Computed values

[optB88-vdW//rev-vdW-DF2] transfer of the cyclic CH2CHCHCHCHCH ligand from adsorbed Ru(cyclo[CH2CHCHCHCHCH])(CO)3 to the Ru(10-15) surface, giving Ru(CO)3* and cyclo[CH2CHCHCHCHCH]* (remark: this method puts whole depositions too far uphill): reaction energy (each species adsorbed separately) = -0.97 eV
[r²SCAN+rVV10//rev-vdW-DF2] splitting of adsorbed MoCl into molybdenum and chlorine adatoms on the (110) face of molybdenum already covered with 6.2 iodine atoms per square nanometer, A = 1.12 nm² (remark: this method puts whole depositions too far uphill): reaction energy (each species adsorbed separately) = -0.24 eV
[rev-vdW-DF2//r²SCAN+rVV10] amorphous HfO2 film surface with an areal OH density of 6.7/nm², reaction WCl5 → WCl4* + Cl*, supercell area of 1.19 nm² (remark: not checked against measurements; one patch of a glass that a learned potential made; other bonds change too): reaction energy (from the separated reactants to the adsorbed products) = -3.05 eV
[r²SCAN+rVV10//rev-vdW-DF2] the reaction cod* → cyclo[CCH2CH2CHCHCH2CH2CH]* + H* on Rh(211), cod: 1,5-cyclooctadiene (remark: not checked against measurements; the slab's lower magnetic state isn't used): reaction energy (each species adsorbed separately) = -0.31 eV
[ωB97M-V//r²SCAN+rVV10] amorphous Si3N4 with 4.3 NH2 and 4.3 NH per nm², reaction AlH3(NMe3) → AlH3* + NMe3 (AlH3(NMe3) = trihydrido(trimethylamine)aluminium), 1.16 nm² cell (remark: not checked against measurements; its edge-sharing tetrahedra may be unusually reactive; one patch of a glass that a learned potential made; the slab has a lower form): reaction energy (from the separated reactants to the adsorbed products) = -0.96 eV, reaction energy (from the separated reactants to the separated products) = -0.31 eV, desorption energy of the gaseous product = 0.65 eV
[r²SCAN+rVV10] hydroxylated monoclinic ZrO2(-111), with 4.5 bridging OH per nm², reaction O-H* + MoO2Cl2 → O-MoO2Cl* + HCl at a full inhibitor layer of butanethiol (bound by BuSH + OH* → C4H9S* + H2O; 3.0 per nm²), less one molecule per cell,, 1.33 nm² cell (remark: not checked against measurements; the separated products may be too high): reaction energy (from the separated reactants to the separated products) = -0.45 eV
[RPBE//rev-vdW-DF2] the reaction AlH3(N(CH3)3)* → AlH3* + N(CH3)3* on Ir(111) (remark: this method puts whole depositions too far uphill; a bond is so stretched that an adsorbate may be little more than its pieces): reaction energy (each species adsorbed separately) = 0.62 eV
[optB88-vdW//rev-vdW-DF2] the reaction SiBr* → Br* + Si* on W(110) (remark: not checked against measurements): reaction energy (each species adsorbed separately) = -0.82 eV
[rev-vdW-DF2] reaction Cu(hfac)2* → Cu(hfac)* + hfac* on Cu(111), hfac: hexafluoroacetylacetonate (remark: this method puts whole depositions too far uphill): reaction energy (each species adsorbed separately) = 0.04 eV
[RPBE//rev-vdW-DF2] the reaction SiH3Br* → SiH3* + Br* on Si-terminated hexagonal MoSi2(10-11) (remark: not checked against measurements; the surface itself rearranges): reaction energy (each species adsorbed separately) = -0.69 eV
[rev-vdW-DF2] reaction C2H6* → 2 CH3* on Si-terminated C54-TiSi2(111) (remark: not checked against measurements): reaction energy (each species adsorbed separately) = 0.07 eV
[rev-vdW-DF2//r²SCAN+rVV10] otherwise clean Si(001)-2×1 in which one C atom sits in the nearest like top site that has no bond to the site, reaction GeH3* → GeH2* + H* (decomposition of an adsorbed fragment; the group's H moves to a surface Si atom that is three or more bonds from its site, and its Ge atom bonds to a surface Si atom that is bonded to its site) at the two atoms of one dimer (Si-GeH3 and Si-H), surface supercell of 2.36 nm² (remark: not checked against measurements; a bare dimer is flat rather than buckled in some state): reaction energy = 0.26 eV, reaction energy (to the product, at the best site found) = -0.88 eV
[optB88-vdW//rev-vdW-DF2] the reaction CH2NH* → CH2N* + H* on N/Ti-terminated TiN(100) (remark: not checked against measurements): reaction energy (each species adsorbed separately) = 0.59 eV
[ωB97M-V//r²SCAN+rVV10 with a CCSD(T) cluster correction] (101)-oriented α-cristobalite SiO2 capped with 4.9 NH2 per nm² of surface, reaction NH2* + BuSH → SBu* + NH3 (BuSH = butanethiol), supercell area of 1.63 nm² (remark: not checked against measurements; the gaseous product is hardly bound there; the slab has a lower form; the surface is metastable, as it has a lower form): reaction energy (from the separated reactants to the adsorbed products) = 0.15 eV
[optB88-vdW//r²SCAN+rVV10] (2×1)-reconstructed Si0.5Ge0.5(100) with each dimer atom capped by one H, reaction Si-H* + PCl3 → Si-Cl* + PHCl2, supercell area of 1.22 nm² (remark: not checked against measurements; one random arrangement of the alloy): reaction energy (from the separated reactants to the adsorbed products) = -0.94 eV, reaction energy (from the separated reactants to the separated products) = -0.57 eV, desorption energy of the gaseous product = 0.37 eV
[RPBE//rev-vdW-DF2] scission of surface-bound CHCN into surface-bound CH and CN on Ni(111) (remark: not checked against measurements): reaction energy (each species adsorbed separately) = -0.22 eV
[HSE06-D3(BJ)//r²SCAN+rVV10] otherwise hydrogen-covered silicon (001)-(2×1) surface with SB steps in the nonrebonded configuration, reaction GeH2(g) → GeH2* (addition to dangling bonds; the Ge atom bridges the two sites) at two neighbouring atoms of a step's edge (bare Si and bare Si), surface supercell of 4.73 nm² (remark: not checked against measurements): reaction energy (from the separated reactants to the product) = -3.48 eV
[rev-vdW-DF2] dissociation of adsorbed HCHO into adsorbed HCO and H on the Al/Co-terminated CoAl(110) surface (remark: not checked against measurements): reaction energy (each species adsorbed separately) = -0.49 eV
[RPBE//r²SCAN+rVV10] Co(0001) with 4.8 I/nm² on the terrace, etch step *CoI + *I → CoI2(g) (the Co is an adatom, and takes I from the terrace), cell area 0.84 nm² (remark: not checked against measurements; another form of the site takes a further ligand with no barrier; other bonds change too): reaction energy (to the adsorbed products, before desorption) = -0.33 eV
[rev-vdW-DF2] transformation of surface-bound Ta(NH)Br2 into surface-bound Ta(HBr)NBr on the nitrogen-terminated (10-11) face of epsilon-TaN (remark: this method puts whole depositions too far uphill): reaction energy (each species adsorbed separately) = 2.26 eV
[r²SCAN+rVV10//rev-vdW-DF2] the reaction CH4* → CH3* + H* on Al-terminated RuAl(100) precovered with 7.4 CH3 per nm², 1.07 nm² cell (remark: not checked against measurements; the layer rearranges into a higher form than its reference, and a lower one may exist): reaction energy (each species adsorbed separately) = 0.60 eV
[rev-vdW-DF2] dissociation of adsorbed SiF2I into adsorbed SiF2 and I on the Ni/Si-terminated NiSi(111) surface (remark: not checked against measurements): reaction energy (each species adsorbed separately) = -0.51 eV
[HSE06-D3(BJ)//r²SCAN+rVV10] amorphous Al2O3 with 7.2 OH per nm², reaction O-H* + MoCl5 → O-MoCl4* + HCl at a full inhibitor layer of butylsilane (bound by SiH3(nBu) + H* → SiC4H11* + H2; 2.7 per nm²), 1.11 nm² cell (remark: not checked against measurements; one patch of a glass that a learned potential made; the separated products may be too high; the slab has a lower form): reaction energy (from the separated reactants to the separated products) = -0.66 eV
[RPBE//rev-vdW-DF2] reaction Cu(Cp)* + H* → Cu* + CpH* on Al-terminated θ-CuAl2(001) (remark: this method puts whole depositions too far uphill; the surface itself rearranges): reaction energy (each species adsorbed separately) = 0.01 eV